At the r2SCAN+rVV10 level, a gain peak (mostly the symmetric Si-H stretch of SiH3 bonded to Ge) in the infrared difference spectrum (after less before, reacting groups only, field normal to the surface, 20 cm-1 line width) of the step SiH3CH3(g) → SiH3* + CH3* (at neighbouring atoms of two dimers in one row (bare Ge and bare Ge)) on otherwise hydrogen-saturated 2×1 silicon (001) surface (simulation cell of 2.4 nm²) (remark: the product may have lower forms) shows a harmonic vibrational wavenumber ν̃ of 2199 1/cm.

According to r2SCAN+rVV10, the band of the bend of OH bonded to Si (mixed with the motion of the slab's own bonds; antisymmetric Si-O stretch of OH bonded to Si; the 2nd highest in wavenumber of 4 such; 2 modes per cell) on amorphous SiO₂ slab bearing 4.1 OH per square nanometer of surface (simulation cell of 1.5 nm²) (remark: such values missed their lab check in r2SCAN+rVV10; one small patch, and a learned potential made the glass) has an intensity-weighted band center in the harmonic approximation of 1051 1/cm and a harmonic freq. (deuterated, H → D) of 1010 1/cm.

At the r²SCAN level, Al on Si's site next to Si on N's site in beta-Si3N4 in P63/m (charge +4, Cs symmetry, local vibrational mode: the 3rd highest of 3, mostly of atoms other than the defect's Al, in a phonon gap) (remark: its lab check passed, but had no case like this; may lie within the host's longitudinal optical band) shows an ω_harm of 777 1/cm.